Simulation summary

We ran DFT (r2SCAN) on an O-vacancy complex with 2 N in place of 2 neighboring O, near the interface between amorphous HfO<sub>2</sub> and the amorphous In<sub>3</sub>GaZn<sub>2</sub>O<sub>8</sub> beneath it (0.5 Å into the amorphous In3GaZn2O8 from interface 1) (remark: one site in one model; a lower structure may be missing; involves a charge at which two N have bonded as N2 or its anion; the defect moves or rebonds away from this site; not checked against measurements) and found that its passivation reaction energy (negative if exothermic) exchanging atoms with N2 molecules and O2 molecules (Fermi level at mid-gap of amorphous In3GaZn2O8) is 4.33 eV.